DFT results

Compound & System & Theory & Remark & Piezoelectric constant d33,f of a clamped film (along its normal) [pm/V] \\
\hline
wurtzite GaN alloyed with La at 8.33% of the cation sites & (0001) film, -1% epitaxial strain, one Ga₄₄La₄N₄₈ SQS supercell, single-domain state & DFT (r2SCAN) & the same calculation in r2SCAN+rVV10 missed its lab check & 2.11 \\